Simulation summary

HSE06 run on 4H-carborundum, Ti substituting for Si adjacent to Be substituting for Si (Ti_Si–Be_Si), 4H polytype, charge -1, spin 1/2, on the hexagonal site of Si and the quasi-cubic site of Si, about C1 symmetry, nucleus: Ti with 4 C at 1.95 to 2.06 Å, part of the defect, 4.42 Å from the atom with the most spin (remark: transition-metal guests' couplings missed their lab check) finished: smallest-magnitude principal value of the ⁴⁷Ti hyperfine tensor = 0.38 MHz, principal titanium-47 hyperfine parameter of intermediate magnitude = 0.45 MHz, largest-magnitude principal value of the ⁴⁷Ti hyperfine tensor = -1.15 MHz, core-polarization contribution to the ⁴⁷Ti isotropic hyperfine coupling = 0.71 MHz
HSE06 run on monoclinic gallia, Ti substituting for Ga adjacent to Al substituting for Ga (Ti_Ga–Al_Ga), charge 0, spin 1/2, on the Ga site with 6 O at a mean 2.00 Å and the Ga site with 6 O at a mean 2.00 Å, about C1 symmetry, nucleus: Ti with 6 O at 1.96 to 2.15 Å, part of the defect and with the most spin (remark: transition-metal guests' couplings missed their lab check; much of the isotropic part may be the PAW potential's error; the orbital term is left out, and may be large) finished: smallest-magnitude principal value of the ⁴⁷Ti hyperfine tensor = 15.4 MHz, principal titanium-47 hyperfine parameter of intermediate magnitude = 27.8 MHz, largest-magnitude principal value of the ⁴⁷Ti hyperfine tensor = 73.2 MHz, core-polarization contribution to the ⁴⁷Ti isotropic hyperfine coupling = 60.8 MHz
HSE06 run on anatase titanium(IV) oxide, N substituting for O adjacent to N substituting for O (N_O–N_O), charge -1, spin 1/2, about C1 symmetry, nucleus: Ti with 5 O at 1.92 to 2.00 Å and 1 N at 1.97 Å, 1.97 Å from the atom with the most spin (remark: this charge is never the stable one) finished: smallest-magnitude principal value of the ⁴⁷Ti hyperfine tensor = 3.60 MHz, principal titanium-47 hyperfine parameter of intermediate magnitude = 3.94 MHz, largest-magnitude principal value of the ⁴⁷Ti hyperfine tensor = 4.51 MHz, core-polarization contribution to the ⁴⁷Ti isotropic hyperfine coupling = -1.14 MHz